Simulation summary

Task: estimate the PW6B95-D3(BJ)//ωB97X-D3(BJ) result for the gas-phase protolysis SiH(N(CH3)2)3 + CH3OH → SiH(N(CH3)2)2(OCH3) + HN(CH3)2.
Answer: H(products) − H(reactants) at 298 K -49.7 kJ mol⁻¹

Task: estimate the CCSD(T)//ωB97X-D3(BJ) result for the protolytic elimination of HF from AlF3 + CH3SH to form Al(CH3S)F2 in the gas phase.
Answer: H(products) − H(reactants) at 298 K 75.5 kJ mol⁻¹

Q: What does ωB97M-V//ωB97X-D3(BJ) give for the gas-phase protolysis TaHCp2Cl2 + HCl → TaCp2Cl3 + H2 (remark: this method missed its lab check on transition metals' reaction enthalpies)?
A: The H(products) − H(reactants) at 298 K is -36.4 kJ mol⁻¹, the molar Gibbs energy change on reaction at 100 °C and a pressure of 1 bar is -23.2 kJ mol⁻¹, the molar Gibbs energy change on reaction at 200 °C and a pressure of 1 bar is -20.1 kJ mol⁻¹, the molar Gibbs energy change on reaction at 300 °C and a pressure of 1 bar is -17.3 kJ mol⁻¹ and the molar Gibbs energy change on reaction at 400 °C and a pressure of 1 bar is -14.7 kJ mol⁻¹.

Task: estimate the ωB97M-V//ωB97X-D3(BJ) result for the protolytic elimination of CH3OH from SiF(OCH3)3 + HF to form SiF2(OCH3)2 in the gas phase.
Answer: H(products) − H(reactants) at 298 K -33.2 kJ mol⁻¹, molar Gibbs energy change on reaction at 100 °C and a pressure of 1 bar -45.1 kJ mol⁻¹, molar Gibbs energy change on reaction at 200 °C and a pressure of 1 bar -48.7 kJ mol⁻¹, molar Gibbs energy change on reaction at 300 °C and a pressure of 1 bar -52.2 kJ mol⁻¹ and molar Gibbs energy change on reaction at 400 °C and a pressure of 1 bar -55.7 kJ mol⁻¹

Task: estimate the CCSD(T)//ωB97X-D3(BJ) result for the gas-phase protolysis WO(OH)3Cl + H2O → WO(OH)4 + HCl (remark: the same calculation in ωB97M-V missed its lab check on transition metals' reaction enthalpies).
Answer: H(products) − H(reactants) at 298 K 24.3 kJ mol⁻¹

Task: estimate the PW6B95-D3(BJ)//ωB97X-D3(BJ) result for the gas-phase formation of RhH2Cl and SiH3Cl from RhHCl2 and SiH4 via ligand exchange (remark: not checked against measurements).
Answer: H(products) − H(reactants) at 298 K -53.1 kJ mol⁻¹

Task: estimate the r²SCAN-D4//ωB97X-D3(BJ) result for the gas-phase protolysis SnHCl3 + H2 → SnH2Cl2 + HCl.
Answer: H(products) − H(reactants) at 298 K 72.2 kJ mol⁻¹